Task: estimate the r2SCAN result for tetragonal TaPd2Cu [I4/mmm].
Answer: number of 5d electrons per tantalum atom in filled states 3.9, centre of gravity of the occupied Ta 5d states with respect to the Fermi energy -3.35 eV, number of 4d electrons per palladium atom in filled states 9.2, centre of gravity of the occupied Pd 4d states with respect to the Fermi energy -4.30 eV, number of 3d electrons per copper atom in filled states 9.7 and centre of gravity of the occupied Cu 3d states with respect to the Fermi energy -3.43 eV

Q: What does r2SCAN+rVV10 give for monoclinic Y2In3SnTe6 [C2/m]?
A: The number of 5p electrons per tin atom in filled states is 1.9, the number of 5s electrons per tellurium atom in filled states is 1.7, the centre of gravity of the occupied Te 5s states with respect to the Fermi energy is -11.17 eV, the number of 5p electrons per tellurium atom in filled states is 4.4 and the centre of gravity of the occupied Te 5p states with respect to the Fermi energy is -2.69 eV.

Q: What does r2SCAN give for Sc6PtZn5 [Cmmm]?
A: The number of 3d electrons per scandium atom in filled states is 2.1, the centre of gravity of the occupied Sc 3d states with respect to the Fermi energy is -1.81 eV, the number of 5d electrons per platinum atom in filled states is 9.0, the centre of gravity of the occupied Pt 5d states with respect to the Fermi energy is -3.86 eV, the number of 3d electrons per zinc atom in filled states is 9.9 and the centre of gravity of the occupied Zn 3d states with respect to the Fermi energy is -7.30 eV.

Q: What does r2SCAN+rVV10 give for vacancy-ordered double perovskite Cs2RuBr6?
A: The number of 5p electrons per cesium atom in filled states is 6.0, the occupied Cs 5p band center relative to the valence band maximum is -7.13 eV, the number of 4d electrons per ruthenium atom in filled states is 6.5, the occupied Ru 4d band center relative to the valence band maximum is -3.18 eV, the number of 4p electrons per bromine atom in filled states is 5.4 and the occupied Br 4p band center relative to the valence band maximum is -2.18 eV.

Q: What does r2SCAN give for Mg2IrZn6 [P42/mnm]?
A: The number of 5d electrons per iridium atom in filled states is 8.7, the centre of gravity of the occupied Ir 5d states with respect to the Fermi energy is -2.59 eV, the number of 3d electrons per zinc atom in filled states is 10 and the centre of gravity of the occupied Zn 3d states with respect to the Fermi energy is -7.80 eV.

Task: estimate the r2SCAN result for hexagonal La3PdAl3Ge2 [P-62m].
Answer: number of 3p electrons per aluminum atom in filled states 2.0, centre of gravity of the occupied Al 3p states with respect to the Fermi energy -2.85 eV, number of 4s electrons per germanium atom in filled states 1.3, centre of gravity of the occupied Ge 4s states with respect to the Fermi energy -8.41 eV, number of 4p electrons per germanium atom in filled states 2.8 and centre of gravity of the occupied Ge 4p states with respect to the Fermi energy -2.31 eV

Task: estimate the r2SCAN+rVV10 result for tetragonal C7H5FN3S4 [P-421m].
Answer: number of 3p electrons per sulfur atom in filled states 3.6, occupied S 3p band center relative to the valence band maximum -5.01 eV, number of 2p electrons per fluorine atom in filled states 5.0 and occupied F 2p band center relative to the valence band maximum -8.06 eV

Q: What does r2SCAN give for orthorhombic Rb2Li3AlO4 [Ibam]?
A: The number of 4p electrons per rubidium atom in filled states is 5.9, the occupied Rb 4p band center relative to the valence band maximum is -10.03 eV, the number of 3p electrons per aluminum atom in filled states is 0.8, the occupied Al 3p band center relative to the valence band maximum is -2.36 eV, the number of 2p electrons per oxygen atom in filled states is 5.4 and the occupied O 2p band center relative to the valence band maximum is -1.36 eV.

Task: estimate the r2SCAN result for orthorhombic CoNi2Cu [Pmmm].
Answer: number of 3d electrons per cobalt atom in filled states 7.7, centre of gravity of the occupied Co 3d states with respect to the Fermi energy -3.07 eV, number of 3d electrons per nickel atom in filled states 8.8, centre of gravity of the occupied Ni 3d states with respect to the Fermi energy -2.17 eV, number of 3d electrons per copper atom in filled states 9.7 and centre of gravity of the occupied Cu 3d states with respect to the Fermi energy -3.18 eV

Q: What does r2SCAN give for Sc4ZrIn3 [I4/mmm]?
A: The number of 5p electrons per indium atom in filled states is 2.6 and the centre of gravity of the occupied In 5p states with respect to the Fermi energy is -2.34 eV.

Q: What does r2SCAN+rVV10 give for triclinic C15H10Br2O [P-1]?
A: The number of 2p electrons per carbon atom in filled states is 2.8, the occupied C 2p band center relative to the valence band maximum is -4.42 eV, the number of 1s electrons per hydrogen atom in filled states is 0.7, the occupied H 1s band center relative to the valence band maximum is -5.92 eV, the number of 2p electrons per oxygen atom in filled states is 4.7 and the occupied O 2p band center relative to the valence band maximum is -4.00 eV.

Q: What does r2SCAN+U give for orthorhombic chromic phosphate (CrPO4) [Pnma]?
A: The number of 3d electrons per chromium atom in filled states is 4.0, the occupied Cr 3d band center relative to the valence band maximum is -2.39 eV, the number of 3p electrons per phosphorus atom in filled states is 1.0, the occupied P 3p band center relative to the valence band maximum is -5.92 eV, the number of 2p electrons per oxygen atom in filled states is 5.0 and the occupied O 2p band center relative to the valence band maximum is -3.71 eV.

Task: estimate the r2SCAN+rVV10 result for orthorhombic Sr4PCl5 [Immm].
Answer: number of 3p electrons per phosphorus atom in filled states 5.0, occupied P 3p band center relative to the valence band maximum -0.50 eV, number of 3p electrons per chlorine atom in filled states 5.8 and occupied Cl 3p band center relative to the valence band maximum -4.32 eV

Q: What does r2SCAN give for La2RhPd2 [Amm2]?
A: The number of 4d electrons per palladium atom in filled states is 9.3 and the centre of gravity of the occupied Pd 4d states with respect to the Fermi energy is -3.08 eV.

Task: estimate the r2SCAN result for tetragonal Ti2RuIr [P4/mmm].
Answer: number of 3d electrons per titanium atom in filled states 2.8, centre of gravity of the occupied Ti 3d states with respect to the Fermi energy -3.25 eV, number of 4d electrons per ruthenium atom in filled states 7.4, centre of gravity of the occupied Ru 4d states with respect to the Fermi energy -3.44 eV, number of 5d electrons per iridium atom in filled states 8.0 and centre of gravity of the occupied Ir 5d states with respect to the Fermi energy -4.11 eV

Q: What does r2SCAN give for rhombohedral YMg2AgAu4 [R-3m]?
A: The number of 4d electrons per yttrium atom in filled states is 2.2, the centre of gravity of the occupied Y 4d states with respect to the Fermi energy is -2.74 eV, the number of 4d electrons per silver atom in filled states is 9.9, the centre of gravity of the occupied Ag 4d states with respect to the Fermi energy is -4.80 eV, the number of 5d electrons per gold atom in filled states is 9.7 and the centre of gravity of the occupied Au 5d states with respect to the Fermi energy is -4.86 eV.